Relaxed structures from a DFT study of the reaction Ir(Me-amd)(CO)2* → Ir(Me-amd)(CO)* + CO* on Ir(111) precovered with 5.6 NH per nm²

They can include metastable forms and reference structures, such as a clean host or a free molecule. Learned potentials proposed many of the starting structures, and made any amorphous part.

A slab (H9Ir150N9), relaxed in rev-vdW-DF2 with the first 100 atoms held:
168
Lattice="13.643 0 0 -6.8215 11.8152 0 0 0 30" pbc="T T F"
Ir 1.364 0.788 6
Ir 4.093 0.788 6
Ir 6.821 0.788 6
Ir 9.55 0.788 6
Ir 12.279 0.788 6
Ir 0 3.151 6
Ir 2.729 3.151 6
Ir 5.457 3.151 6
Ir 8.186 3.151 6
Ir 10.914 3.151 6
Ir -1.364 5.514 6
Ir 1.364 5.514 6
Ir 4.093 5.514 6
Ir 6.822 5.514 6
Ir 9.55 5.514 6
Ir -2.729 7.877 6
Ir 0 7.877 6
Ir 2.729 7.877 6
Ir 5.457 7.877 6
Ir 8.186 7.877 6
Ir -4.093 10.24 6
Ir -1.364 10.24 6
Ir 1.364 10.24 6
Ir 4.093 10.24 6
Ir 6.822 10.24 6
Ir 0 0 8.228
Ir 2.729 0 8.228
Ir 5.457 0 8.228
Ir 8.186 0 8.228
Ir 10.914 0 8.228
Ir -1.364 2.363 8.228
Ir 1.364 2.363 8.228
Ir 4.093 2.363 8.228
Ir 6.822 2.363 8.228
Ir 9.55 2.363 8.228
Ir -2.729 4.726 8.228
Ir 0 4.726 8.228
Ir 2.729 4.726 8.228
Ir 5.457 4.726 8.228
Ir 8.186 4.726 8.228
Ir -4.093 7.089 8.228
Ir -1.364 7.089 8.228
Ir 1.364 7.089 8.228
Ir 4.093 7.089 8.228
Ir 6.821 7.089 8.228
Ir -5.457 9.452 8.228
Ir -2.729 9.452 8.228
Ir 0 9.452 8.228
Ir 2.729 9.452 8.228
Ir 5.457 9.452 8.228
Ir 0 1.575 10.456
Ir 2.729 1.575 10.456
Ir 5.457 1.575 10.456
Ir 8.186 1.575 10.456
Ir 10.914 1.575 10.456
Ir -1.364 3.938 10.456
Ir 1.364 3.938 10.456
Ir 4.093 3.938 10.456
Ir 6.822 3.938 10.456
Ir 9.55 3.938 10.456
Ir -2.729 6.301 10.456
Ir 0 6.301 10.456
Ir 2.729 6.301 10.456
Ir 5.457 6.301 10.456
Ir 8.186 6.301 10.456
Ir -4.093 8.665 10.456
Ir -1.364 8.665 10.456
Ir 1.364 8.665 10.456
Ir 4.093 8.665 10.456
Ir 6.821 8.665 10.456
Ir -5.457 11.027 10.456
Ir -2.729 11.027 10.456
Ir 0 11.027 10.456
Ir 2.729 11.027 10.456
Ir 5.457 11.027 10.456
Ir 1.364 0.788 12.684
Ir 4.093 0.788 12.684
Ir 6.821 0.788 12.684
Ir 9.55 0.788 12.684
Ir 12.279 0.788 12.684
Ir 0 3.151 12.684
Ir 2.729 3.151 12.684
Ir 5.457 3.151 12.684
Ir 8.186 3.151 12.684
Ir 10.914 3.151 12.684
Ir -1.364 5.514 12.684
Ir 1.364 5.514 12.684
Ir 4.093 5.514 12.684
Ir 6.822 5.514 12.684
Ir 9.55 5.514 12.684
Ir -2.729 7.877 12.684
Ir 0 7.877 12.684
Ir 2.729 7.877 12.684
Ir 5.457 7.877 12.684
Ir 8.186 7.877 12.684
Ir -4.093 10.24 12.684
Ir -1.364 10.24 12.684
Ir 1.364 10.24 12.684
Ir 4.093 10.24 12.684
Ir 6.822 10.24 12.684
Ir 0.002 0.013 14.895
Ir 2.735 0.002 14.88
Ir 8.181 0.013 14.91
Ir 10.912 0 14.873
Ir -1.363 2.379 14.905
Ir 1.367 2.37 14.914
Ir 4.105 2.367 14.929
Ir 6.811 2.37 14.927
Ir 9.538 2.371 14.931
Ir -2.73 4.727 14.902
Ir 0 4.723 14.943
Ir 2.723 4.721 14.88
Ir 5.46 4.714 14.928
Ir 8.193 4.724 14.907
Ir -4.086 7.081 14.923
Ir -1.375 7.086 14.897
Ir 1.373 7.085 14.89
Ir 4.095 7.073 14.903
Ir 6.82 7.086 14.869
Ir -5.447 9.449 14.897
Ir 2.718 9.445 14.895
Ir -2.717 9.455 14.916
Ir -0.009 9.453 14.923
Ir 5.456 9.454 14.882
Ir -1.365 11.812 14.887
Ir 2.718 1.534 17.111
Ir 10.915 1.485 17.071
Ir 4.078 3.949 17.124
Ir 2.771 6.334 17.139
Ir 0.028 6.359 17.122
Ir 5.456 6.393 17.131
Ir 8.137 6.374 17.132
Ir -4.144 8.709 17.123
Ir 1.414 8.698 17.129
Ir 4.093 8.668 17.065
Ir 6.819 8.725 17.066
Ir -5.507 11.013 17.061
Ir -2.772 11.024 17.15
Ir 0.036 11.016 17.121
Ir 2.783 10.999 17.065
Ir 5.458 11.039 17.072
Ir 0.01 1.512 17.151
Ir 8.239 1.528 17.232
Ir -1.358 3.945 17.227
Ir 9.611 3.936 17.208
Ir 1.377 3.961 17.213
Ir -2.762 6.291 17.22
Ir 5.428 1.621 17.308
Ir 6.752 3.966 17.287
Ir -1.356 8.777 17.284
N 6.848 0.698 18.439
N 0.017 3.066 18.43
N 8.22 3.155 18.422
N 2.795 4.78 18.433
N 6.779 5.649 18.44
N -2.815 7.936 18.418
N 0.09 7.902 18.425
N 3.984 0.748 18.453
N -2.706 4.733 18.501
H 8.253 3.14 19.447
H -2.844 7.928 19.443
H 0.128 7.902 19.448
H 3.941 0.732 19.476
H 6.882 0.67 19.464
H 0.016 3.065 19.455
H -2.718 4.718 19.528
H 2.812 4.799 19.457
H 6.771 5.689 19.464
